{"formula": "clean (100) surface of germanium with p(2×2) ordering of buckled dimers", "case": "N atom (in C2H6N; bonded to 2 C, and to Ge of the surface) of the adsorbed product of the step Ti(NMe2)4 → Ti(NMe2)3* + NMe2*, coverage 0.78 per nm²", "xc": "r2SCAN+rVV10", "remark": "the product may have lower forms", "bond length d(N-C) [Å]": 1.45, "N(adsorbate)-Ge(surface) bond distance [Å]": 1.88, "height above the topmost non-hydrogen atom of the adsorbate-free surface [Å]": 1.3}
{"formula": "hydroxylated (0001) slab of wurtzite ZnO (bridging OH: 5.6 nm⁻²)", "case": "N atom (in C8H24N4Ta; bonded to 2 C and Ta, and to Zn of the surface) of the adsorbed product of the step O-H* + Ta(NMe2)5 → O-Ta(NMe2)4* + HNMe2, coverage 0.92 per nm²", "xc": "r2SCAN+rVV10", "remark": "the slab has an unscreened polarization field; the product may have lower forms", "bond length d(N-C) [Å]": 1.46, "bond length d(N-Ta) [Å]": 2.38, "N(adsorbate)-Zn(surface) bond distance [Å]": 2.01, "height above the topmost non-hydrogen atom of the adsorbate-free surface [Å]": 0.9}
{"formula": "β-phase Ga₂O₃ (010) facet with a hydroxyl layer of 5.8 terminally bound and 5.8 bridge-bonded OH per nm²", "case": "N atom (in C9H17N2Zr; bonded to 2 C and Zr) of the adsorbed product of the step O-H* + ZrCp(NMe2)3 → O-Zr(C5H5)(NMe2)2* + HNMe2, coverage 0.73 per nm²", "xc": "r2SCAN+rVV10", "remark": "the product may have lower forms", "bond length d(N-C) [Å]": 1.45, "bond length d(N-Zr) [Å]": 2.10, "height above the topmost non-hydrogen atom of the adsorbate-free surface [Å]": 2.1}
{"formula": "pristine Cu(111)", "case": "N atom (bonded to 2 C and Zr, and to Cu of the surface; one of 2 alike) of intact adsorbed Zr(NMe2)4, coverage 0.67 per nm²", "xc": "r2SCAN+rVV10", "bond length d(N-C) [Å]": 1.46, "bond length d(N-Zr) [Å]": 2.16, "N(adsorbate)-Cu(surface) bond distance [Å]": 2.15, "height above the topmost non-hydrogen atom of the adsorbate-free surface [Å]": 2.4}
{"formula": "pristine Au(111)", "case": "N atom (in C2H6N; bonded to 2 C, and to 2 Au of the surface) of the adsorbed product of the step SiMe3(NMe2) → SiMe3* + NMe2*, coverage 0.86 per nm²", "xc": "r2SCAN+rVV10", "remark": "the real surface's full reconstruction is left out; the product may have lower forms", "bond length d(N-C) [Å]": 1.46, "shortest adsorbate–surface N–Au distance [Å]": 2.22, "length of the longest bond from nitrogen to surface gold [Å]": 2.27, "height above the topmost non-hydrogen atom of the adsorbate-free surface [Å]": 1.8}
{"formula": "4H-SiC(0001) surface with one OH bonded to each topmost Si atom", "case": "N atom (in C6H18N3Ti; bonded to 2 C and Ti; one of 3 alike) of the adsorbed product of the step O-H* + Ti(NMe2)4 → O-Ti(NMe2)3* + HNMe2, coverage 1.02 per nm²", "xc": "r2SCAN+rVV10", "remark": "an idealized termination; the product may have lower forms", "bond length d(N-C) [Å]": 1.45, "bond length d(N-Ti) [Å]": 1.92, "height above the topmost non-hydrogen atom of the adsorbate-free surface [Å]": 2.6}